First-principles data

- BaMgO2 (space group P3121, no. 152): phonons at Γ and the response to a field (r²SCAN) static permittivity, as AMSET was given it 12.2, polar phonon's effective energy 49 meV
- Ca3PbSe4 (space group Pmmm, no. 47): derived from AMSET without the carriers' screening of phonons (r²SCAN's bands fitted to HSE06's, with spin-orbit coupling), and from the phonons' Boltzmann equation (r²SCAN+rVV10) peak figure of merit with electrons at 600 K for the lattice scaled from 300 K 0.397
- AgAl3As2Te2 (space group P-4m2, no. 115): HSEsol static dielectric constant 9.6
- half-Heusler FeTiTe: HSE computed least direct gap 2.63 eV, computed band gap with spin-orbit coupling 2.01 eV